Simulation summary

At the r²SCAN+rVV10 level, a freestanding Hf0.5Zr0.5O2 membrane with (100) faces and 6 cation layers, derived from the polar oIII polymorph (Pca2_1) ([001] polar axis, Hf and Zr on alternating atomic planes, HCl adsorbed on both surfaces at 1 per 26 Å² each) (remark: not checked against measurements; sensitive to the arrangement of H; the k-mesh can miss a band edge) shows an electron affinity (EA) based on the bulk conduction band edge, on the face with positive polarisation charge of 3.85 eV and an electron affinity from the bulk CBM at the negative polar surface of 4.07 eV.
At the PBE0-D3(BJ) on r²SCAN+rVV10 geometries level, the reaction Si-O + HF → Si-F + H-O of one molecule with one Si-O bond in glassy SiO_x at x = 1.5 (Si44O66 structural model) (one site chosen for a low TS energy: bond length 1.66 Å, Si under attack bound to 3 O and 1 Si, departing O bound to 2 Si, ∠Si–O–Si = 121°) (remark: the glass is a bond-switching model) shows a computed Γ-point band gap of the cell before the molecule is introduced of 4.65 eV, a computed Γ-point band gap of the supercell in the pre-reaction complex of 4.66 eV and a computed Eg(Γ) of the product cell of 4.58 eV.